| compound | space group | system | theory | remark | result |
|---|---|---|---|---|---|
| Au2AgZn | P4/mmm | (110) surface, 4.2 Å film | DFT (r2SCAN) | - | avg. NN distance r_NN 2.687 angstrom; slab thickness between the outermost nuclei 2.625 angstrom; minimum interatomic distance 2.636 angstrom |
| Al8Au | I4/mmm | (100) face, film thickness 8.5 Å | DFT (PBEsol) | - | avg. NN distance r_NN 2.755 angstrom; slab thickness between the outermost nuclei 6.921 angstrom; minimum interatomic distance 2.721 angstrom |
| Mo3Ti4 | R-3m | (10-11) face, film thickness 11.3 Å | DFT (r2SCAN) | - | avg. NN distance r_NN 2.632 angstrom; slab thickness between the outermost nuclei 10.59 angstrom; minimum interatomic distance 2.505 angstrom |
| monoclinic wolframite-type WCuO4 | P2/c | (010) face, film thickness 11.0 Å | hybrid DFT (HSE06) | not the ground state | avg. NN distance r_NN 1.839 angstrom; slab thickness between the outermost nuclei 10.17 angstrom; minimum interatomic distance 1.730 angstrom |
| AcOBr | P4/nmm | (100) face, film thickness 10.7 Å | hybrid DFT (HSE06) | - | avg. NN distance r_NN 2.714 angstrom; slab thickness between the outermost nuclei 8.754 angstrom; minimum interatomic distance 2.341 angstrom |
| Fe4TaHf3 | P4/mmm | (110) face, film thickness 10.9 Å | DFT (r2SCAN) | - | avg. NN distance r_NN 2.644 angstrom; slab thickness between the outermost nuclei 8.979 angstrom; minimum interatomic distance 2.550 angstrom |
| Ti2ScKO6 | C2/c | (001) face, film thickness 5.9 Å | hybrid DFT (HSE06) | - | avg. NN distance r_NN 1.901 angstrom; slab thickness between the outermost nuclei 4.521 angstrom; minimum interatomic distance 1.748 angstrom |
| ordered Mg0.4Cd0.6Te | R3m | (11-20) face, film thickness 4.6 Å | DFT (r2SCAN) | - | avg. NN distance r_NN 2.742 angstrom; slab thickness between the outermost nuclei 2.861 angstrom; minimum interatomic distance 2.718 angstrom |
| Ni4Pd | - | (110)-oriented film, film thickness ~9 Å, {100}-oriented with respect to the parent cubic axes, Fe in place of the outermost Pd | DFT (PBEsol) | - | avg. NN distance r_NN 2.397 angstrom; vertical height h between the lowest and highest atoms 7.253 angstrom; distance from a substituent to the closest unsubstituted atom of the slab 2.483 angstrom |
| Al2MgGeO6 | C2/c | (100) face, film thickness 7.9 Å | DFT (PBEsol) | - | avg. NN distance r_NN 1.779 angstrom; slab thickness between the outermost nuclei 7.102 angstrom; minimum interatomic distance 1.705 angstrom |
| ZnRhSr | P4/nmm | (100) face, film thickness 6.7 Å | DFT (r2SCAN) | - | avg. NN distance r_NN 2.649 angstrom; slab thickness between the outermost nuclei 4.822 angstrom; minimum interatomic distance 2.442 angstrom |
| Zr3C | R-3m | (11-20) face, film thickness 9.7 Å | DFT (r2SCAN) | - | avg. NN distance r_NN 2.432 angstrom; slab thickness between the outermost nuclei 8.145 angstrom; minimum interatomic distance 2.131 angstrom |
| SnNi2U2 | P4/mbm | (100) face, film thickness 6.7 Å | DFT (PBEsol) | - | avg. NN distance r_NN 2.528 angstrom; slab thickness between the outermost nuclei 4.713 angstrom; minimum interatomic distance 2.482 angstrom |
| orthorhombic PdS2 | - | nanosheet, number of layers: 1 | r2SCAN+rVV10 | - | avg. NN distance r_NN 2.165 angstrom; vertical height h between the lowest and highest atoms 1.295 angstrom; a-axis lattice constant 5.404 angstrom; length of lattice vector b 5.522 angstrom |
| AuBa2 | Fd-3m | (001) face, film thickness 9.9 Å | DFT (r2SCAN) | - | avg. NN distance r_NN 3.224 angstrom; slab thickness between the outermost nuclei 6.533 angstrom; minimum interatomic distance 3.221 angstrom |
| W3Te4 | R-3 | (0001) face, film thickness 7.8 Å | DFT (r2SCAN) | - | avg. NN distance r_NN 2.670 angstrom; slab thickness between the outermost nuclei 6.795 angstrom; minimum interatomic distance 2.555 angstrom |
| SnHgCa2 | Fm-3m | (110) face, film thickness 13.3 Å | DFT (r2SCAN) | - | avg. NN distance r_NN 3.261 angstrom; slab thickness between the outermost nuclei 10.79 angstrom; minimum interatomic distance 3.212 angstrom |
| AsTe2 | P-3m1 | (10-11) face, film thickness 15.0 Å | DFT (PBEsol) | - | avg. NN distance r_NN 2.783 angstrom; slab thickness between the outermost nuclei 13.68 angstrom; minimum interatomic distance 2.677 angstrom |
| AlAu2Ti5 | I4/mmm | (100) face, film thickness 4.0 Å | DFT (r2SCAN) | - | avg. NN distance r_NN 2.713 angstrom; slab thickness between the outermost nuclei 1.899 angstrom; minimum interatomic distance 2.673 angstrom |
| UPtAl | P-62m | (10-10) surface, 11.9 Å film | DFT (PBEsol) | - | avg. NN distance r_NN 2.690 angstrom; slab thickness between the outermost nuclei 10.63 angstrom; minimum interatomic distance 2.588 angstrom |
| CoIn2 | - | (101) film, about 8 Å thick, with Fe for the outermost Co | DFT (PBEsol) | - | avg. NN distance r_NN 2.542 angstrom; vertical height h between the lowest and highest atoms 6.945 angstrom; distance from a substituent to the closest unsubstituted atom of the slab 2.462 angstrom |
| InRh2Ba | R-3m | (11-20) face, film thickness 9.2 Å | DFT (r2SCAN) | - | avg. NN distance r_NN 2.692 angstrom; slab thickness between the outermost nuclei 7.418 angstrom; minimum interatomic distance 2.583 angstrom |
| ordered Cd0.2Zn0.8S0.2Se0.8 | I-4m2 | (100) face, film thickness 8.0 Å | hybrid DFT (HSE06) | - | avg. NN distance r_NN 2.406 angstrom; slab thickness between the outermost nuclei 7.029 angstrom; minimum interatomic distance 2.295 angstrom |
| Sn2SrAs2 | R-3m | (11-20) face, film thickness 8.4 Å | DFT (r2SCAN) | - | avg. NN distance r_NN 2.760 angstrom; slab thickness between the outermost nuclei 6.388 angstrom; minimum interatomic distance 2.650 angstrom |